Calculations on hexagonal AlN (P63mc) with P substituting for 2.78% of the N atoms (1.3×10²¹ cm⁻³) (r2SCAN cell size and shape kept as before doping, periodically spaced neutral dopants, local point group 3m) with r2SCAN meta-GGA (remark: not checked against measurements) yield a mean nearest-neighbor distance of P of 2.175 Å, a shortest nearest-neighbor distance of P of 2.163 Å, a longest nearest-neighbor distance of P of 2.211 Å, a displacement of P from the lattice site of 0.05 Å and a mean nearest-neighbor distance of the replaced atom in the undoped host of 1.891 Å.